Calculated properties

Compound, Symmetry, Method, Calculated offset of the absorption onset above the band gap [eV], Optical absorption edge at 10 μm⁻¹ (direct transitions only) [eV], α_direct at λ = 589 nm [per μm], Limiting efficiency of a 0.5-micrometre-thick solar cell based on the direct absorption spectrum [%]
Fr2PuBr6, P-3m1, r2SCAN+rVV10 shifted to the HSE06 gap, 0.02, 2.88, 0.00, 15.3
Ag1 Ce1 O1 Te1, P4/nmm, r2SCAN shifted to the HSE06 gap, 0.03, 3.77, 0.00, 13.0